Computed values

cubic ordered Cd0.25Hg0.75S [P-43m]
functional: hybrid DFT (HSE06)
lowest ω_opt(Γ) (< 0 if imaginary): 26.32 1/cm

Fe3GaSi2 [P6/mmm], -0.8% biaxial strain in the (0001) plane
functional: TM
near-Fermi-level density of states (DOS, window half-width ≈ 0.4 eV): 0.425 states/eV per atom
maximum local spin moment: 1.631 μB

trigonal MgSc2GeO6 [P-3m1], +1.6% biaxial strain in the (0001) plane
functional: M05-2X
computed lowest direct bandgap: 3.527 eV

CsNa2CeCl6 [R3]
functional: MGGAC
magnetic moment: 0.10 μB per atom

orthorhombic YZn2AlSi [Imm2]
functional: DFT (r2SCAN)
mean atomic volume: 17.5 Å³/atom

monoclinic Cu2ZnSiS4 [Pc], -0.75% biaxial strain in the (001) plane
functional: DFT (r2SCAN)
remark: without LO-TO splitting
highest optical phonon frequency at Γ: 518 1/cm

L12 Pt3Pb [Pm-3m]
functional: HISS
lowest ω_opt(Γ) (< 0 if imaginary): 88.04 1/cm

tetragonal Zr4PtCu [I422]
functional: DFT (r2SCAN)
enthalpy of formation: -0.49 eV/atom

LaNiP [I41md]
functional: DFT (LDA)
mean atomic volume: 18.1 Å³/atom

rhombohedral ordered In0.5Ga0.25Al0.25P [R3m], on the lattice of In2GaAlAs4
functional: GW (G₀W₀@r²SCAN)
computed lowest direct bandgap: 1.321 eV

Mo2InC [P-6m2]
functional: DFT-PBEsol
enthalpy of formation: 0.06 eV/atom

monoclinic TiIn3N4 [Pm]
functional: hybrid DFT (HSE06)
computed band gap: 0.00 eV